With DFT-PBEsol, we obtain for Ru substituting for Al at the Σ3 (112)[1-10] symmetric tilt grain boundary in CsCl-type NiAl (1.24 solute atoms per nm²) (remark: not checked against measurements; a lower, rearranged form isn't counted) a segregation energy from the same sort of site in bulk NiAl (negative if bound) (most stable site) of -0.49 eV.